[PBE0-D3(BJ)//ωB97X-D3(BJ)] the gas-phase dissociative ionization e⁻ + NbMe2 → NbMe + CH3⁺ + 2 e⁻ (remark: not checked against measurements): reaction threshold energy from thermochemistry at 0 K = 12.72 eV
[r²SCAN] bcc Mo(110) / 4 atomic planes of fcc Al(111) / bcc Mo(110) junction, listed from the bottom up, strained by up to 2.8%, close-packed rows parallel (remark: this method missed its lab check; an idealized interface; a layer is distorted or partly rebuilt): Dupré work of adhesion of the Al/upper Mo interface = 4.01 J/m²
[scalar-relativistic Hartree-Fock] an isolated pair of neutral Si and Ru atoms, lowest electronic state found, relative to the separate atoms (remark: not checked against measurements): V(r = 1.8 Å) = 1.541 eV, V(r = 2 Å) = -0.042 eV
[r2SCAN+rVV10 on rescaled rev-vdW-DF2 geometries] single Cl_Si defect 0.4 Å beneath the Si-terminated TaSi₂(10-12) surface, Cl relaxes off the site (remark: the same calculation in rev-vdW-DF2 missed its lab check on pure metals): formation energy of substitutional Cl on the Si site relative to HCl(g) − 1/2 H₂(g) and Si(s) = -1.13 eV, segregation energy E_seg with respect to the same type of site at a depth of 4.2 Å (negative if this site is favoured) = -4.61 eV
[GGA-PBEsol] hexagonal Ru (P6₃/mmc), solute element Si at the (0001)-oriented free surface, unreconstructed, with the B step (close-packed, with a triangular microfacet), on the vicinal (01-19) surface with terraces 10.5 Å wide on average, between A and B steps in turn, one Si per 8.1 Å of step, with Si in place of a step-edge Ru atom: height h above the ideal (unrelaxed) step edge = -0.17 angstrom, lateral position relative to the bulk-terminated step edge (lower-terrace side positive) = -0.18 angstrom, closest Si-Ru contact = 2.46 angstrom
[RPBE ΔSCF on r2SCAN+rVV10 geometries] O-covered Mo(110) (0.50 ML, threefold sites, 2×1), surface Mo atom (bonded to 2 O and 10 Mo, and to Cl of the adsorbate; 1.2 Å below the adsorbate-free surface's top heavy atom) beside intact adsorbed HfCl4, coverage 0.89 per nm² (remark: its lab check passed, but had no case like this; at best metastable, as a reacted form is lower): BE(Mo 3d5/2) relative to the Fermi edge with single-line experimental calibration = 228.19 eV, Mo 3d5/2 binding energy shift relative to the substrate peak = 0.29 eV
[DD-PBE0 on HSE06 geometries] 4H-SiC, N at an interstitial site (Nᵢ), 4H polytype, charge 0, spin 1/2, about Cs symmetry, nucleus: Si with 1 N at 1.71 Å and 3 C at 1.84 to 1.91 Å, 2.52 Å from the atom with the most spin, mean of 2 alike (remark: the isotropic part lacks core polarization): ²⁹Si a_iso = -76.2 MHz, ²⁹Si dipolar hyperfine coupling T (A∥ = a_iso + 2T) = -4.43 MHz
[ωB97M-V/C-PCM//B3LYP-D4] F⁻ attack on a B(OH)₂-NHSiH₃ cluster representing SiBN with B–N bond rupture in aqueous medium, 3 further explicit waters, etchant at 1 mol/L, associative path (remark: this method missed its lab check): ΔG‡ of TS4 (B–N bond scission) measured from the separated reactants at 25 °C = 69.9 kJ/mol, ΔG_PC relative to isolated reactants (T = 25 °C) = 6.1 kJ/mol
[HSE06-D3(BJ)//r2SCAN+rVV10 with a CCSD(T) cluster correction] amorphous SiO2 with 4.1 OH per nm², etch step (*O)2SiF2 + PF3(g) → (*O)SiF3 + *OPF2 (PF3 breaking the Si-O back bond; once the site has reacted with 1 HF), at the Si that starts bonded to F at 1.57, F at 1.58, O at 1.60 and O at 1.61 Å, whose 1.61 Å bond breaks, 1.45 nm² cell (remark: r2SCAN+rVV10 missed its lab check on barriers; one patch of a glass that a learned potential made; one site of one small amorphous model; the surface is metastable, as it has a lower form): E_act (adsorbed reactants → TS) = 2.30 eV, relative TS energy (separated reactants = 0) = 1.74 eV, activation energy of the reverse reaction = 2.00 eV, overall barrier height (largest energy of any state relative to any preceding state) = 2.30 eV
[r2SCAN+rVV10] Ru(EtCp)2 adsorbed on bare Rh(111), coverage 1.01 per nm², intact (remark: partly dissociated, with a bond stretched by over 18%): shortest interfacial Ru-Rh bond, adsorbate Ru to substrate Rh = 2.53 angstrom, shortest interfacial C-Rh bond, adsorbate C to substrate Rh = 2.09 angstrom, shortest interfacial H-Rh bond, adsorbate H to substrate Rh = 1.89 angstrom, largest Δr(Ru–C) upon adsorption = 1.417 angstrom, largest Δr(C–H) upon adsorption = 0.068 angstrom, largest adsorption-induced change in C-C bond length = 0.065 angstrom
[rev-vdW-DF2] SiF surface species on a NiSi₂(111) slab with silicon termination (remark: this method missed its lab check): energy of formation from HF(g), SiH₄(g) and H₂(g) = -1.03 eV
[ωB97M-V//PBE0-D3(BJ)] gas-phase reaction AsMe2(OEt) → AsMe2 + OEt (remark: not checked against measurements): reaction enthalpy for bond cleavage at 298 K = 293.9 kJ/mol, reaction free energy at 298 K and 1 bar = 238 kJ/mol, reaction free energy at 500 K and 1 bar = 199 kJ/mol, reaction free energy at 700 K and 1 bar = 160 kJ/mol
[rev-vdW-DF2] adsorbate-free Cu(111) surface, ordered monolayer of the alkyne C6H10 (R-C≡CH → RCC* + ½ H2, R = butyl), 4.55 molecules per nm², 1 per cell (remark: this kind of calculation missed its lab check; such tilts were far too large): off-normal tilt of the molecular chains = 49 °
[scalar-relativistic MP2] Cl + Ar system (two neutral atoms in free space), lowest electronic state found, relative to the separate atoms (remark: not checked against measurements; less sure, as one determinant describes the pair poorly): V(r = 0.25 Å) = 3930.0 eV
[r2SCAN+rVV10//rev-vdW-DF2] surface dissociation step CH₂NH* + * → CHNH* + H* on N/Ti-terminated TiN(100) (remark: not checked against measurements): energy change of the surface reaction, each species adsorbed on its own = 0.48 eV
[PBE0-D3(BJ)//ωB97X-D3(BJ)] gaseous RuMeF, name: fluoro(methyl)ruthenium (remark: not checked against measurements; a structure keeps a stray imaginary mode): EA (adiabatic) = 1.63 eV, VDE of the anion = 1.70 eV